Computed values

Task: estimate the HSE06 ΔSCF on r²SCAN+rVV10 geometries result for a C atom (bonded to 3 H and C; one of 2 alike) of intact adsorbed acetylacetone (enol) on clean GaN(10-10) (surface coverage 1.01 nm⁻²) (remark: its lab check passed, but had no case like this; at best metastable, as a reacted form is lower).
Answer: core-level C 1s binding energy (from the vacuum level of the adsorbate-free surface, calibrated to one measured line) 289.55 eV

Q: What does r²SCAN ΔSCF on r²SCAN+rVV10 geometries give for a C atom (in C7H14HfN3; bonded to H, 2 C and Hf; one of 5 alike) of the adsorbed product of the step O-Hf(C5H5)(NMe2)2* + N2H4 → O-Hf(C5H5)(NMe2)(NHNH2)* + HNMe2 (earlier: HfCp(NMe2)3 binds at O-H and loses NMe2 as HNMe2) on (101)-oriented α-cristobalite SiO2 with a single-silanol surface concentration of 4.9 × 10¹⁴ cm⁻² (surface coverage 0.61 nm⁻²) (remark: its lab check passed, but had no case like this; the product may have lower forms)?
A: The core-level C 1s binding energy (from the vacuum level of the adsorbate-free surface, calibrated to one measured line) is 290.52 eV.

Task: estimate the r²SCAN ΔSCF on r²SCAN+rVV10 geometries result for a C atom (bonded to 3 H and N; one of 4 alike) of intact adsorbed W(NtBu)2(NMe2)2 on hydroxylated monoclinic HfO2(-111), with 2.3 terminal OH and 2.3 bridging OH per nm² (coverage 0.57 per nm²) (remark: its lab check passed, but had no case like this; at best metastable, as a reacted form is lower).
Answer: core-level C 1s binding energy (from the vacuum level of the adsorbate-free surface, calibrated to one measured line) 289.86 eV

Q: What does PBEsol ΔSCF on r²SCAN+rVV10 geometries give for a C atom (in a molecule with no bond to the surface; bonded to 3 H and Si; one of 3 alike) of intact adsorbed trimethyl(pyrrolidino)silane on hydroxylated α-Al2O3(0001), with 15.3 bridging OH per nm² (coverage 0.73 per nm²) (remark: its lab check passed, but had no case like this)?
A: The core-level C 1s binding energy (from the vacuum level of the adsorbate-free surface, calibrated to one measured line) is 288.80 eV.